First-principles data

We ran PBE on In3AlGa2N6 (Cm) and found that its mean distance from Ga to its 4 nearest neighbours is 1.999 Å and its mean distance from Al to its 4 nearest neighbours is 1.932 Å.

When InGaAl2AsSb3 (Pm) is calculated with PBEsol, the mean distance from Ga to its 4 nearest neighbours is 2.593 Å and the mean distance from In to its 4 nearest neighbours is 2.763 Å.

When CdInGaS4 (Ama2) is calculated with r²SCAN, the mean distance from Ga to its 4 nearest neighbours is 2.285 Å.

We ran r²SCAN on InGaS3 (Cc) and found that its mean distance from Ga to its 4 nearest neighbours is 2.299 Å.

We ran PBE on InGaAl2O6 (Cm) and found that its mean distance from Ga to its 4 nearest neighbours is 1.862 Å and its mean distance from In to its 4 nearest neighbours is 2.140 Å.

When BaSrAlGa7 (Cm) is calculated with PBE, the mean distance from Ga to its 4 nearest neighbours is 2.675 Å and the mean distance from Al to its 4 nearest neighbours is 2.687 Å.

We ran PBEsol on Ga2Al3B3N8 (Pm) and found that its mean distance from Ga to its 4 nearest neighbours is 1.930 Å.

We ran PBE on LuAl2GaO6 (Cm) and found that its mean distance from Ga to its 4 nearest neighbours is 2.032 Å and its mean distance from Al to its 4 nearest neighbours is 1.798 Å.

We ran PBE on InAlGaN3 (Cm) and found that its mean distance from Ga to its 4 nearest neighbours is 1.999 Å and its mean distance from Al to its 4 nearest neighbours is 1.929 Å.

We ran PBE on Al2Ga2SbAs3 (Cmm2) and found that its mean distance from Ga to its 4 nearest neighbours is 2.549 Å.

We ran PBEsol on InAl3Ga2N6 (Cm) and found that its mean distance from Ga to its 4 nearest neighbours is 1.963 Å and its mean distance from Al to its 4 nearest neighbours is 1.906 Å.

We ran PBE on InGaAl4N6 (Pm) and found that its mean distance from Ga to its 4 nearest neighbours is 1.982 Å and its mean distance from In to its 4 nearest neighbours is 2.122 Å.

We ran PBE on InGa3O6 (Cm) and found that its mean distance from Ga to its 4 nearest neighbours is 1.923 Å.

We ran PBEsol on InGa3PAs2Sb (Pm) and found that its mean distance from Ga to its 4 nearest neighbours is 2.502 Å and its mean distance from In to its 4 nearest neighbours is 2.621 Å.

We ran LDA on Ga3AlN4 (Cm) and found that its mean distance from Ga to its 4 nearest neighbours is 1.930 Å.

When Sc2GaAl3N6 (Cm) is calculated with PBEsol, the mean distance from Ga to its 4 nearest neighbours is 1.956 Å and the mean distance from Sc to its 4 nearest neighbours is 2.050 Å.